Computed values

formula  case  functional  remark  ⁶⁷Zn quadrupole coupling C_Q (eQV_zz/h) [MHz]
a-In–Ga–Zn–O with cation ratio In:Ga:Zn = 1:1:4  Zn atom (bonded to 4 O; 2.63 Å from the defect) at interstitial H (charge -1; as H on metal; nearest metals Zn at 1.6 Å, Zn at 1.9 Å, Zn at 2.6 Å, Zn at 2.8 Å and Zn at 2.9 Å)  LAK on r²SCAN geometries  such values missed their lab check; a learned potential made the glass; usually not the lowest form at this charge; includes a lasting rearrangement of the glass; the sign means little, as η is near 1  20.1
non-crystalline Ga-Zn oxide of metal composition Ga:Zn = 2:1  Zn atom (bonded to 4 O at 1.92 to 2.09 Å), defect-free, quenched sample 1  LAK on r²SCAN geometries  such values missed their lab check; a learned potential made the glass  25.5